DFT results

La2NI3 (space group C2/m, #12) was studied in r2SCAN+rVV10, where its RMS atomic displacement (La, a axis, 298 K) equals 0.114 Å, its rms displacement u_rms of La along [010] at T = 298 K equals 0.104 Å, its r.m.s. amplitude of thermal vibration of La along the c-axis at T = 298 K equals 0.108 Å, its RMS atomic displacement (N, a axis, 298 K) equals 0.119 Å, its rms displacement u_rms of N along [010] at T = 298 K equals 0.122 Å and its r.m.s. amplitude of thermal vibration of N along the c-axis at T = 298 K equals 0.112 Å.
P-type carriers in LaInGeS4 (space group P21, #4) was studied in r2SCAN + spin-orbit coupling, where its thermoelectric power at 900 K and a carrier density of 1e+18 cm⁻³ equals 676 uV/K, its thermoelectric power at 900 K and a carrier density of 1e+19 cm⁻³ equals 478 uV/K, its thermoelectric power at 900 K and a carrier density of 1e+20 cm⁻³ equals 282 uV/K and its thermoelectric power at 900 K and a carrier density of 1e+21 cm⁻³ equals 105 uV/K.
1T-ZrSe2 (space group P-3m1, #164) (absolute temperature 600 K) was studied in r2SCAN+rVV10, where its frequency at 50% cumulative lattice thermal conductivity equals 47 cm^-1 and its frequency at 90% cumulative lattice thermal conductivity equals 126 cm^-1.
AuSiP (space group R3m) was studied in DFT (r2SCAN), where its distance between the nearest silicon and phosphorus atoms equals 2.27 Å and its distance between the nearest gold and silicon atoms equals 2.33 Å.
SeO2 (space group P42/mbc) was studied in r2SCAN+rVV10, where its root-mean-square displacement of Se along one axis at 0 K equals 0.042 Å and its root-mean-square displacement of O along one axis at 0 K equals 0.066 Å.
FeUO4 (space group Pca21, #29) was studied in r2SCAN+U, where its maximum phonon frequency equals 739 cm^-1, its highest zone-centre LO frequency equals 739 cm^-1, its first moment of the normalized phonon density of states equals 306 cm^-1, its first-moment Debye temperature equals 588 K, its largest phonon DOS gap equals 11 cm^-1 and its ZPVE equals 57.0 meV/atom.
Within DFT (r2SCAN), Ba3Te4O11 (space group P-1, #2) (remark: without LO-TO splitting) is found to have a highest-frequency Γ mode without LO–TO splitting of 782 cm^-1.
K2NaRhF6 (space group Fm-3m) was studied in DFT (r2SCAN) (remark: has imaginary modes; without LO-TO splitting), where its highest-frequency Γ mode without LO–TO splitting equals 572 cm^-1.
Within DFT (r2SCAN), Ba2Sr(PO4)2 (space group R-3m, #166) (remark: has imaginary modes) is found to have a minimum phonon frequency (negative if imaginary) of -31 cm^-1, a maximum phonon frequency of 1156 cm^-1 and a highest zone-centre LO frequency of 1155 cm^-1.
Within DFT (r2SCAN), CuCN2 (space group Cmcm, #63) is found to have an E_hull of 303 meV/atom, a cohesive energy per atom of 4.98 eV/atom and a D_calc of 3.92 g cm⁻³.
Electron transport in MgCN2 (space group R-3m, #166) was studied in r2SCAN + spin-orbit coupling, where its thermoelectric power at 300 K and a carrier density of 1e+18 cm⁻³ equals -597 uV/K, its thermoelectric power at 300 K and a carrier density of 1e+19 cm⁻³ equals -400 uV/K, its thermoelectric power at 300 K and a carrier density of 1e+20 cm⁻³ equals -209 uV/K and its thermoelectric power at 300 K and a carrier density of 1e+21 cm⁻³ equals -66 uV/K.
Within r2SCAN+rVV10, InS (space group C2/m) (at 300 K) is found to have a frequency below which phonons contribute 50% of κL in 100 nm grains of 61 cm^-1 and a frequency below which phonons contribute 90% of κL in 100 nm grains of 118 cm^-1.
Within r2SCAN+rVV10 and r2SCAN, Ag3In2GaSe6 (space group C2) is found to have a largest longitudinal piezoelectric stress constant of 0.30 C/m², an effective d33 along the optimum direction of 9.1 pC/N, a highest shear-mode piezoelectric charge coefficient of 20.5 pC/N, a magnitude of the piezoelectric charge constant under hydrostatic pressure of 0.0 pC/N, a highest longitudinal piezoelectric coefficient g of 88.5 mV m/N and a maximum piezoelectric coupling k² for the thickness mode of 1.1 %.
Ca2RhZrO6 (space group P21/c, #14) was studied in DFT (r2SCAN) (remark: without LO-TO splitting), where its highest-frequency Γ mode without LO–TO splitting equals 763 cm^-1.
P-type carriers in Ba4ZrTi3O12 (space group R-3m, #166) was studied in r2SCAN + spin-orbit coupling, where its thermoelectric power at 300 K and a carrier density of 1e+18 cm⁻³ equals 640 uV/K, its thermoelectric power at 300 K and a carrier density of 1e+19 cm⁻³ equals 442 uV/K, its thermoelectric power at 300 K and a carrier density of 1e+20 cm⁻³ equals 247 uV/K and its thermoelectric power at 300 K and a carrier density of 1e+21 cm⁻³ equals 88 uV/K.
Within DFT (r2SCAN), AgB3O5 (space group Pna21, #33) (remark: signs depend on the cell's orientation) is found to have an electronic contribution to the Pockels coefficient r51 of 0.55 pm/V, an electronic contribution to the Pockels coefficient r13 of 0.52 pm/V, an electronic contribution to the Pockels coefficient r33 of 0.38 pm/V, an electronic contribution to the Pockels coefficient r42 of -0.28 pm/V and an electronic contribution to the Pockels coefficient r23 of -0.26 pm/V.